According to DD-r2SCAN, a N-for-O substitution complexed with a Mg-for-Hf substitution in polar orthorhombic hafnium oxide (Pca21, #29) (global-minimum configuration found for each charge state) (remark: not checked against measurements) has a triple donor level (3+/2+) above E_v of 1.44 eV, a dε(+3/+2)/dP, referenced to the VBM of -23 meV/GPa and a pressure derivative of the (+3/+2) level depth below the conduction-band minimum of 34 meV/GPa. According to LAK on r2SCAN geometries, an O atom (bonded to 2 Ga and 1 Zn; 2.64 Å from the defect) at interstitial H (charge +1; as a hydroxyl; nearest metals In at 2.4 Å, Ga at 2.5 Å, Ga at 2.6 Å, Ga at 2.8 Å and Ga at 3.0 Å) in amorphous InGaZnO_x (In/Ga/Zn molar ratio 1/4/1) (remark: such values missed their lab check; a learned potential made the glass) has a ¹⁷O QCC (C_Q) of 4.82 MHz. According to r2SCAN molecular dynamics, one impact of a neutral 8 eV He atom on adsorbate-free W(100) (incidence along the surface normal, impact parameter 0.90 Å with respect to first-layer W and 1.31 Å with respect to W at 1.5 Å depth, surface temperature 0 K, depth counted downward from the top host atom) (remark: one trajectory, not a mean) has a slab kinetic energy at 0.7 fs of 0.00 eV, a slab kinetic energy at 4 fs of 0.00 eV, a slab kinetic energy at 7.3 fs of 0.00 eV, a slab kinetic energy at 10.8 fs of 0.00 eV, a slab kinetic energy at 14.7 fs of 0.09 eV and a slab kinetic energy at 15.5 fs of 0.14 eV. According to ωB97M-V without VV10//ωB97X-D3(BJ), gaseous Ni(CO)(CNMe) (name: carbonyl(methyl isocyanide)nickel) has a μ of 6.49 D. According to HSE06, a Zr-for-Al substitution in alpha-alumina (R-3c, #167) has a nearest-neighbour distance d_NN of Zr (neighbour: O), charge +1 of 1.96 Å, an off-center displacement of Zr (charge state +1) of 0.15 Å, a nearest-neighbour distance d_NN of Zr (neighbour: O), charge 0 of 1.98 Å, an off-center displacement of Zr (charge state 0) of 0.16 Å, a nearest-neighbour distance d_NN of Zr (neighbour: O), charge -1 of 2.09 Å and an off-center displacement of Zr (charge state -1) of 0.15 Å. According to r2SCAN+rVV10//rev-vdW-DF2, the reaction Rh(Cp)* → Rh* + (Cp)* on Al/Rh-terminated RhAl(110) (remark: this method puts whole depositions too far uphill) has a ΔE of reaction with adsorbates at infinite separation of 0.91 eV. According to transition-state theory on optB88-vdW//r2SCAN+rVV10, the reaction O-H* + MoO2Cl2 → O-MoO2Cl* + HCl at a full inhibitor layer of acetic acid (bound by AcOH + OH* → C2H3O2* + H2O; 0.7 per nm²) on SiOCH, modeled as methylated amorphous SiO2 with 2.8 Si-CH3 and 1.4 OH per nm² (1.45 nm² surface unit cell, gas-phase pressure of 10 Pa) (remark: not checked against measurements; one patch of a glass that a learned potential made; the slab may have a lower form; with estimated vibrations) has an Arrhenius activation energy referenced to the adsorbed state at 400 °C of 1.00 eV, a log10 k_fwd (k_fwd in s⁻¹, adsorbed reactant) at 400 °C of 5.0, a log10 of the reverse rate constant in s⁻¹ at 400 °C of 8.4, an Arrhenius activation energy of the gaseous product's desorption step, 400 °C of 0.29 eV, a decadic logarithm of the rate constant for release of the gaseous product from the surface in s⁻¹ at 400 °C of 12.7 and a lg of the reactive collision probability at the surface at 400 °C of -7.8. According to r2SCAN+rVV10, (2,4-dimethylpentadienyl)(ethylcyclopentadienyl)ruthenium adsorbed on a full inhibitor layer of butylphosphonic acid (bound by BuPO3H2 → PC4H10O3* + ½ H2; 5.7 per nm²), less one molecule per cell, on Ru(0001) (clean surface) (A = 1.57 nm² per cell) (remark: not checked against measurements; the reference layer relaxed to a lower form) has a molecular adsorption energy, E(surface + molecule) − E(surface) − E(molecule) of -0.58 eV. At the PBEsol ΔSCF on r2SCAN+rVV10 geometries level, a Zr atom (in C9H17N2Zr; bonded to 2 N and 5 C, and to O of the surface) of reacted ZrCp(NMe2)3 (split into C9H17N2Zr (on O and Zn) and C2H6N (on Ga)) on bare a-InGaZnO4 (coverage 0.86 × 10¹⁴ cm⁻²) (remark: its lab check passed, but had no case like this; one small patch, and a learned potential made the glass; its calibration, in a metal, may not carry over; other products may be lower; less sure, as electrons probably drifted into a level that the hole pulls down; less sure for a transition metal in a compound) shows a BE(Zr 3d5/2) relative to E_vac of the surface prior to adsorption (single-line experimental calibration) of 187.10 eV. According to B2GP-PLYP-D3(BJ)//ωB97X-D3(BJ), NH2⁻ formation from MoCl3(NH2) by gas-phase DEA with loss of neutral MoCl3 (remark: not checked against measurements) has a thermochemical threshold at 0 K of 2.50 eV. At the r2SCAN level, N_O in amorphous In-Zn oxide (In:Zn = 1:1) (defect of charge 0, N–Zn, N–In and N–In bonds 1.92, 2.08 and 2.14 Å long, respectively) (remark: a learned potential made the glass) shows a Bader charge of that N of -1.12 e. According to PBE0-D3(BJ)//ωB97X-D3(BJ), the addition WO2Cl2(g) + SiH4(g) → WH(O)(SiH3O)Cl2(g) (remark: not checked against measurements) has a Δ_rH(298 K) of -53.6 kJ/mol. According to LAK + Landauer transport, S impurity at the bcc Mo Σ9 (221)[1-10] symmetric tilt GB (sitting substitutionally on Mo positions, solute excess counted as 3.36 solute atoms per nm²) (remark: the same calculation in r2SCAN missed its lab check on pure metals' clean boundaries; may not be converged) has an added area-specific resistance vs. the undoped boundary of 0.233 fΩ m², a RA of 1.18 fΩ m², a mean electron reflection probability of 57.5 % and a G/A (Landauer) of 0.4885 ×10¹⁵ S/m². At the optB86b-vdW level, an antiparallel PtSe2 bilayer at the midpoint of the sliding path from AbC AcB to AbC BaC (-2% in-plane biaxial strain, sites labeled bottom to top, uppercase for anions and lowercase for cations) (remark: not checked against measurements; sensitive to the choice of valence shells) shows an E − E(AbC AcB) of 26.37 meV per unit cell and an interlayer distance between facing atomic planes of 3.048 Å. At the r2SCAN+rVV10 level, initially bare ZrO2(-111) (monoclinic phase), 10.5 O/nm² exchanged, 2 F in for every O out (surface area of 1.33 nm² per cell) (remark: a rebuilt layer, which a real surface needn't reach; from a provisional projection) shows an average Zr-O back-bond ICOHP before surface modification (bonds that stay intact, surface Zr that receives 1 added F) of -3.99 eV and a mean ICOHP of the intact Zr–O back bonds after modification, for surface Zr bonded to 1 added F of -4.19 eV. According to RPBE//rev-vdW-DF2, the Rh(111) surface reaction step RhCl(PF3)2(s) + BH2(s) → Rh(PF3)2(s) + BH2Cl(s), with (s) denoting an adsorbed surface species (remark: this method puts whole depositions too far uphill) has a ΔE of reaction with adsorbates at infinite separation of -0.01 eV. At the CCSD(T) with measured sublimation enthalpies and rev-vdW-DF2's formation energy of the solid level, the reaction NbF5(g) + 9/2 SiH3N(CH3)2(g) → NbSi2(s) + 9/2 CH3NCH2(g) + 5/2 SiF2(g) + 9 H2(g) shows an enthalpy of reaction at 298 K of 4.89 eV. At the scalar-relativistic r2SCAN level, the Al–Ru pair (neutral atoms, isolated) (lowest of the calculated electronic states) shows a HOMO eigenvalue at an interatomic distance of 0.2 Å of -4.76 eV, a HOMO eigenvalue at an interatomic distance of 0.25 Å of -4.72 eV, a HOMO eigenvalue at an interatomic distance of 0.3 Å of -4.66 eV, a HOMO eigenvalue at an interatomic distance of 0.35 Å of -4.57 eV, a HOMO eigenvalue at an interatomic distance of 0.4 Å of -4.11 eV and a HOMO eigenvalue at an interatomic distance of 0.45 Å of -4.07 eV. According to RPBE on r2SCAN+rVV10 geometries, a short-circuited W(111)/wurtzite AlN(0001)/W(111) capacitor (8-cation-layer monodomain film, abrupt interfaces, body-centered cubic tungsten strained to match) (remark: the same calculation in HSE06 missed its lab check) has an electron SBH at the interface on the tail side of the polarization vector of 2.36 eV, an n-type Schottky barrier with polarisation pointing towards the interface of 2.18 eV, a hole Schottky barrier height with polarization pointing away from the interface of 1.97 eV and a hole Schottky barrier height with polarization pointing toward the interface of 2.16 eV. At the PBEsol level, a Ge-for-Ni substitution in MnP-type nickel monosilicide (remark: not checked against measurements) shows a change in defect formation energy at -1.5% volumetric strain under hydrostatic deformation of 144 meV, a change in defect formation energy at +1.5% volumetric strain under hydrostatic deformation of -143 meV, a ΔE_f at -2% biaxial strain in the (001) plane of 269 meV, a ΔE_f at +2% biaxial strain in the (001) plane of -347 meV, a ΔE^f (σ ∥ [100], ε = -1%) of -5 meV and a ΔE^f (σ ∥ [100], ε = +1%) of -3 meV. According to HSE06, interstitial H near the interface of SiO2 on Si0.75Ge0.25(110) strained to Si (0.1 Å into the Si0.75Ge0.25 from interface 2, bonded to 1 O at charge +1, bonded to 1 Si at charge -1) (remark: one site in one model; shallow levels aren't counted; its depth differs with its charge) has a thermodynamically stable charge state for E_F at the Si0.75Ge0.25 valence band maximum of 1 e and a stable charge state for the Fermi level at the Si0.75Ge0.25 conduction band minimum of -1 e. According to r2SCAN + Boltzmann transport with a constant mean free path, ordered ZrSb0.5P0.5 (P63/mmc, #194) (r²SCAN geometry) (remark: this method missed its lab check) has a Hall carrier concentration n_H at 295 K (from the magnitude of the mean R_H) of 0.542 ×10²² cm⁻³ and a μ_H(295 K) per nm of mean free path of 3.03 cm2/V·s. According to r2SCAN+rVV10, one Xe atom in porous organosilicate glass (SiCOH) with a CH3:Si ratio of 2:3 (Si27C18O45H54 model) (guest at the saddle point, in the migration bottleneck of one glass model, centred 2.45 Å from the nearest atom before gas insertion, tightest contact Xe to H 2.88 Å) (remark: the glass is a bond-switching model; the top is approximate, as no saddle converged) has a net charge on the Xe atom by Bader partitioning of 0.02 e, a max. glass-atom displacement of 0.64 Å and a glass-network distortion energy ΔE_dist of 0.05 eV. According to RPBE, a P-for-Ni substitution in nickel disilicide (NiSi2) (Fm-3m, #225) (remark: not checked against measurements; the real crystal may never be dilute in its defects) has a formation energy above that of the most favorable P site, at the Ni-rich extreme where the formation energy of a native defect falls to zero of 1.89 eV, a formation energy above that of the most favorable P site, at the Si-rich extreme where the formation energy of a native defect falls to zero of 0.00 eV and a ΔE_f relative to the most stable P site (midpoint chemical potentials) of 0.91 eV.